According to HSE06@PBE, B₆P (No. 166) (biaxial ε_∥ = -2%, (101̄0) plane) (remark: doubtful: the step to a band edge, which was taken from another method's bands, may not hold here) has a calculated bandgap energy of 3.37 eV. Experimentally, unstrained B6P (boron carbide type, R-3m) has a band gap of 3.3 eV (300 K, indirect, E perpendicular to c, optical absorption).

According to rSCAN, TaNbO₅ (tantalum niobium oxide) (No. 107) has a calculated bandgap energy of 1.68 eV.

At the PBE0@PBE level, LiAg₇O₄ (lithium silver oxide) (No. 12) shows a calculated bandgap energy of 2.16 eV.

According to GW (G₀W₀@PBE), rutile GeO2 (P42/mnm) (-1% biaxial strain in the (001) plane) has a calculated bandgap energy of 3.23 eV. When unstrained GeO2 (rutile, P42/mnm) is measured, the band gap is 4.68 eV.

According to DFT (LDA), Ge₄SSeTe₂ (No. 6) has a calculated bandgap energy of 0.29 eV.

At the DFT (PBEsol) level, MoN (molybdenum nitride) (No. 194) (lattice parameters set to NbN values) shows a calculated bandgap energy of 0.00 eV. Measurements on unstrained MoN (phase not stated) find a band gap of 0 eV (a metal, no gap).

At the DFT (PBEsol) level, a sheet of MoTe₂ (molybdenum telluride) shows a calculated bandgap energy of 1.18 eV.

According to HSEsol, AlB₃P₄ (No. 25) has a calculated bandgap energy of 0.55 eV.